Simulation summary

| Compound | Space group | Theory | G-modulus [GPa] | Elastic modulus [GPa] |
|---|---|---|---|---|
| V2O5 | C2/m, No. 12 | r²SCAN+U+rVV10 | 40 | 102 |